Computed values

gas-phase reaction GeCl3(O2CH) → GeCl3 + O2CH | a collision-limit estimate on ωB97M(2)//PBE0-D3(BJ) (remark: not checked against measurements) | log10 of the upper-bound first-order rate constant (s⁻¹) in the high-pressure limit at 200 °C -22.8 | log10 of the upper-bound first-order rate constant (s⁻¹) in the high-pressure limit at 300 °C -15.4 | log10 of the upper-bound first-order rate constant (s⁻¹) in the high-pressure limit at 400 °C -10.3
gas-phase reaction GaH2(SH) → GaH2 + SH | a collision-limit estimate on r²SCAN-D4//PBE0-D3(BJ) (remark: not checked against measurements) | log10 of the upper-bound first-order rate constant (s⁻¹) in the high-pressure limit at 200 °C -22.8 | log10 of the upper-bound first-order rate constant (s⁻¹) in the high-pressure limit at 300 °C -15.8 | log10 of the upper-bound first-order rate constant (s⁻¹) in the high-pressure limit at 400 °C -10.9
the gas-phase reaction AsMe2(NHMe) → AsMe2 + NHMe | a collision-limit estimate on ωB97M-V//PBE0-D3(BJ) (remark: not checked against measurements) | log10 of the upper-bound first-order rate constant (s⁻¹) in the high-pressure limit at 200 °C -9.6 | log10 of the upper-bound first-order rate constant (s⁻¹) in the high-pressure limit at 300 °C -4.6 | log10 of the upper-bound first-order rate constant (s⁻¹) in the high-pressure limit at 400 °C -1.1
gas-phase reaction SiF3(OiPr) → SiF3 + OiPr | a collision-limit estimate on ωB97M-V//PBE0-D3(BJ) (remark: not checked against measurements) | log10 of the upper-bound first-order rate constant (s⁻¹) in the high-pressure limit at 200 °C -39.7 | log10 of the upper-bound first-order rate constant (s⁻¹) in the high-pressure limit at 300 °C -29.4 | log10 of the upper-bound first-order rate constant (s⁻¹) in the high-pressure limit at 400 °C -22.2
gas-phase reaction [Cu(OEt)]2 → 2 Cu(OEt) | a collision-limit estimate on CCSD(T)//PBE0-D3(BJ) (remark: not checked against measurements) | log10 of the upper-bound first-order rate constant (s⁻¹) in the high-pressure limit at 200 °C -8.2 | log10 of the upper-bound first-order rate constant (s⁻¹) in the high-pressure limit at 300 °C -3.4 | log10 of the upper-bound first-order rate constant (s⁻¹) in the high-pressure limit at 400 °C 0.0
the gas-phase reaction B(NH2)(NMe2)2 → B(NH2)(NMe2) + NMe2 | a collision-limit estimate on CCSD(T)//PBE0-D3(BJ) (remark: not checked against measurements) | log10 of the upper-bound first-order rate constant (s⁻¹) in the high-pressure limit at 200 °C -30.1 | log10 of the upper-bound first-order rate constant (s⁻¹) in the high-pressure limit at 300 °C -21.3 | log10 of the upper-bound first-order rate constant (s⁻¹) in the high-pressure limit at 400 °C -15.1
gas-phase reaction ZnH(NEt2) → Zn(NEt2) + H | a collision-limit estimate on CCSD(T)//PBE0-D3(BJ) (remark: not checked against measurements) | log10 of the upper-bound first-order rate constant (s⁻¹) in the high-pressure limit at 200 °C -22.0 | log10 of the upper-bound first-order rate constant (s⁻¹) in the high-pressure limit at 300 °C -15.2 | log10 of the upper-bound first-order rate constant (s⁻¹) in the high-pressure limit at 400 °C -10.4
the gas-phase reaction AlH3(NMe3) → AlH3 + NMe3 | a collision-limit estimate on ωB97M-V//PBE0-D3(BJ) (remark: not checked against measurements) | log10 of the upper-bound first-order rate constant (s⁻¹) in the high-pressure limit at 200 °C 2.8 | log10 of the upper-bound first-order rate constant (s⁻¹) in the high-pressure limit at 300 °C 5.3 | log10 of the upper-bound first-order rate constant (s⁻¹) in the high-pressure limit at 400 °C 7.1
the gas-phase reaction [WOF4]2 → 2 WOF4 | a collision-limit estimate on CCSD(T)//PBE0-D3(BJ) (remark: not checked against measurements) | log10 of the upper-bound first-order rate constant (s⁻¹) in the high-pressure limit at 200 °C 10.8 | log10 of the upper-bound first-order rate constant (s⁻¹) in the high-pressure limit at 300 °C 12.1 | log10 of the upper-bound first-order rate constant (s⁻¹) in the high-pressure limit at 400 °C 13.1
the gas-phase reaction [Y(SiH3)3]2 → 2 Y(SiH3)3 | a collision-limit estimate on PBE0-D3(BJ) (remark: not checked against measurements) | log10 of the upper-bound first-order rate constant (s⁻¹) in the high-pressure limit at 200 °C -17.6 | log10 of the upper-bound first-order rate constant (s⁻¹) in the high-pressure limit at 300 °C -10.6 | log10 of the upper-bound first-order rate constant (s⁻¹) in the high-pressure limit at 400 °C -5.7
gas-phase reaction Mo(OMe)4 → Mo(OMe)3 + OMe | a collision-limit estimate on PBE0-D3(BJ) (remark: not checked against measurements; a ground state's spin is unsure) | log10 of the upper-bound first-order rate constant (s⁻¹) in the high-pressure limit at 200 °C -11.6 | log10 of the upper-bound first-order rate constant (s⁻¹) in the high-pressure limit at 300 °C -6.1 | log10 of the upper-bound first-order rate constant (s⁻¹) in the high-pressure limit at 400 °C -2.3
gas-phase reaction Sc(iBu)Cl2 → ScCl2 + iBu | a collision-limit estimate on ωB97M(2)//PBE0-D3(BJ) (remark: not checked against measurements) | log10 of the upper-bound first-order rate constant (s⁻¹) in the high-pressure limit at 200 °C -12.5 | log10 of the upper-bound first-order rate constant (s⁻¹) in the high-pressure limit at 300 °C -6.9 | log10 of the upper-bound first-order rate constant (s⁻¹) in the high-pressure limit at 400 °C -2.9
gas-phase reaction NbOF3 → NbOF2 + F | a collision-limit estimate on ωB97M-V//PBE0-D3(BJ) (remark: not checked against measurements) | log10 of the upper-bound first-order rate constant (s⁻¹) in the high-pressure limit at 200 °C -48.3 | log10 of the upper-bound first-order rate constant (s⁻¹) in the high-pressure limit at 300 °C -36.8 | log10 of the upper-bound first-order rate constant (s⁻¹) in the high-pressure limit at 400 °C -28.7
gas-phase reaction ZrEt(NMe2)3 → ZrEt(NMe2)2 + NMe2 | a collision-limit estimate on PBE0-D3(BJ) (remark: not checked against measurements) | log10 of the upper-bound first-order rate constant (s⁻¹) in the high-pressure limit at 200 °C -20.0 | log10 of the upper-bound first-order rate constant (s⁻¹) in the high-pressure limit at 300 °C -13.1 | log10 of the upper-bound first-order rate constant (s⁻¹) in the high-pressure limit at 400 °C -8.2
the gas-phase reaction ScCp2H → ScCp2 + H | a collision-limit estimate on r²SCAN-D4//PBE0-D3(BJ) (remark: not checked against measurements) | log10 of the upper-bound first-order rate constant (s⁻¹) in the high-pressure limit at 200 °C -14.0 | log10 of the upper-bound first-order rate constant (s⁻¹) in the high-pressure limit at 300 °C -8.7 | log10 of the upper-bound first-order rate constant (s⁻¹) in the high-pressure limit at 400 °C -4.9
gas-phase reaction SnH2(NH2Me) → SnH2 + MeNH2 | a collision-limit estimate on r²SCAN-D4//PBE0-D3(BJ) (remark: not checked against measurements) | log10 of the upper-bound first-order rate constant (s⁻¹) in the high-pressure limit at 200 °C 5.6 | log10 of the upper-bound first-order rate constant (s⁻¹) in the high-pressure limit at 300 °C 7.5 | log10 of the upper-bound first-order rate constant (s⁻¹) in the high-pressure limit at 400 °C 8.9